First-principles data

Formula	Space group	Method	Remark	Formation energy [eV atom⁻¹]
AuBaBiPtSb	P2<sub>1</sub>/m	HSE06 hybrid DFT	doubtful: it includes the strain energy of another functional's geometry	-0.78